{"compound": "Mg3NZn", "space_group": "No. 221", "system": "H interstitial", "method": "r²SCAN", "binding energy of one added H atom [eV]": 0.12, "volume that one added H atom takes up [Å³]": 0.3, "change of the cell's net moment with one H atom added [μB]": 0.00}